Computed values

I-42d CuBSe2(101) on Fd-3m Si(110), fit 3
functional: r2SCAN+rVV10
W_sep: 1.54 J/m2
shortest interatomic distance across the interface: 2.31 Å
interfacial dipole shift: -0.395 eV

Pnma NiSi(011) on P63/mmc NiSb(10-10)
functional: r2SCAN+rVV10
W_sep: 2.36 J/m2
shortest interatomic distance across the interface: 2.30 Å
work function of NiSi minus that of NiSb: 0.0331 eV

Sb2Te2Se (0001)/cubic ZrO2 (111)
functional: r2SCAN+rVV10
W_sep: 0.306 J/m2
shortest interatomic distance across the interface: 3.26 Å
interfacial dipole shift: 0.00551 eV

Pb (100)/SrH2 (100)
functional: r2SCAN+rVV10
remark: this method failed a lab check: work of separation
W_sep: 0.507 J/m2